{"formula": "Rh₅W", "sg": "Amm2", "xc": "r2SCAN", "W 5d projected DOS at the Fermi level (states/eV per W atom)": 0.41, "Rh 4d projected DOS at the Fermi level (states/eV per Rh atom)": 0.99}